First-principles data

Q: What does GAM give for AuInSe₂ [No. 42]?
A: The atomic volume is 32.7 A^3/atom.

Q: What does PET-OMat-S (machine-learned potential) give for Ti₂Rh₂ZnCu [No. 12]?
A: The atomic volume is 14.7 A^3/atom.

Q: What does PBEsol give for In5AlAs6 [R3]?
A: The atomic volume is 27.1 A^3/atom.

Q: What does PBEsol give for CrMoCN [P3m1]?
A: The atomic volume is 9.0 A^3/atom.